Computed values

[r2SCAN ΔSCF] gallium nitride, pair made of an aluminum substitutional on gallium and a lithium substitutional on gallium, charge -2, atom: Li with 4 N at 2.03 to 2.05 Å, part of the defect (remark: such values missed their lab check, which had only other elements): Li 1s binding energy minus that of lithium substituting for gallium in charge state -2 = 0.09 eV, initial-state Li 1s binding-energy shift with respect to the Li_Ga defect with charge -2 = 0.07 eV, final-state relaxation contribution to the Li 1s BE shift (reference: Li on the Ga sublattice at charge -2) = 0.02 eV